DFT results

## Li6SbO5I (F-43m)
DFT-LDA results
harmonic mean of the directional hole effective masses: 2.146 m_e

## In3AlAs4 (P3m1)
HISS+SOC results
computed direct band gap: 1.144 eV